Simulation summary

orthorhombic MoW2Fe2O12 [Pbcn, no. 60], element: Li by r²SCAN+U => theoretical specific capacity for lithium insertion 69 mAh/g
ZnFe2(AsO4)2(OH)2 [P21/c] by r²SCAN+U => theoretical specific capacity for lithium insertion 107 mAh/g
triclinic V2NiO6 by r²SCAN+U => theoretical specific capacity for lithium insertion 68 mAh/g
monoclinic MoV2TiO10 [P2_1, no. 4], element: Li by r²SCAN+U => theoretical specific capacity for lithium insertion 65 mAh/g